First-principles data

According to DFT-PBE, PbZnS2 (lead zinc sulfide) in P-4m2 has a formation energy from the elements of -0.5 eV atom⁻¹.
According to MACE-MPA-0 (machine-learned potential), TaMo3N4 in P-6m2 has a formation energy from the elements of -0.5 eV atom⁻¹.
According to PET-OMat-S (machine-learned potential), the Nb-Mo-Pt compound NbMo5Pt2 in P-4m2 has a formation energy from the elements of -0.2 eV atom⁻¹.
At the PBEsol+D3 level, Ca2ZnP2 (calcium zinc phosphide) in I4/mmm shows a formation energy from the elements of -0.8 eV atom⁻¹.
At the DFT-PBEsol level, CdZn2S3 (cadmium zinc sulfide) in P3m1 shows a formation energy from the elements of -0.7 eV atom⁻¹.
At the DFT-r2SCAN level, Pb2SnSTe2 in P-3m1 shows a formation energy from the elements of -0.5 eV atom⁻¹.
According to DFT-r2SCAN, perovskite Ti3AlC has a formation energy from the elements of -0.7 eV atom⁻¹.
According to PW91, the Nb-Cu compound NbCu in P63/mmc has a formation energy from the elements of 0.6 eV atom⁻¹.
According to PET-OMat-S (machine-learned potential), In3P2Sb in Imm2 has a formation energy from the elements of -0.2 eV atom⁻¹.
According to DFT-r2SCAN, GaAl2PSb2 in Cm (remark: doubtful: it includes the strain energy of another functional's geometry) has a formation energy from the elements of -0.4 eV atom⁻¹.
At the DFT-PBE level, the Ta-Al compound TaAl in Pm-3m shows a formation energy from the elements of 0.1 eV atom⁻¹. Measurements on TaAl (phase not stated) find a formation enthalpy of -19.2 kcal/mol (298 K).
According to PET-OMat-S (machine-learned potential), the Ag-Cu-Al compound AgCuAl in P3m1 has a formation energy from the elements of 0.0 eV atom⁻¹.
At the DFT-PBEsol level, NiCoSi2 (nickel cobalt silicide) in P4/mmm shows a formation energy from the elements of -0.5 eV atom⁻¹.
At the PET-OMAD-S (machine-learned potential) level, rocksalt CaTe shows a formation energy from the elements of -1.7 eV atom⁻¹. Measurements on CaTe (Fm-3m) find a formation enthalpy of -272.1 kJ/mol.
According to PET-OMat-S+D3(BJ) (machine-learned potential), ordered Al0.5In0.5N in R-3m has a formation energy from the elements of -0.5 eV atom⁻¹.
At the DFT-PBEsol level, Hf2CO in R-3m shows a formation energy from the elements of -1.8 eV atom⁻¹.
At the PW91 level, MoVC2 (molybdenum vanadium carbide) in P-3m1 (remark: doubtful: it includes the strain energy of another functional's geometry) shows a formation energy from the elements of -0.1 eV atom⁻¹.
According to PET-OMAD-S (machine-learned potential), ordered In0.75Al0.25Sb in P-43m has a formation energy from the elements of -0.1 eV atom⁻¹.
According to PET-OMat-S+D3(BJ) (machine-learned potential), ordered Sc0.5Ga0.5N in P3m1 has a formation energy from the elements of -1.1 eV atom⁻¹.
At the DFT-PBEsol level, the Co-Ag-Al compound CoAgAl2 in Fm-3m shows a formation energy from the elements of -0.2 eV atom⁻¹.
At the SevenNet-l3i5 (machine-learned potential) level, YGaN2 in P3m1 shows a formation energy from the elements of -0.8 eV atom⁻¹.
At the DFT-PBEsol level, NbZr2TiN4 (niobium zirconium titanium nitride) in P4/mmm shows a formation energy from the elements of -1.7 eV atom⁻¹.
At the rSCAN level, MoSiC2 in P-4m2 (remark: doubtful: it includes the strain energy of another functional's geometry) shows a formation energy from the elements of 0.4 eV atom⁻¹.
According to DFT-PBEsol, YB6 in Pm-3m has a formation energy from the elements of -0.4 eV atom⁻¹.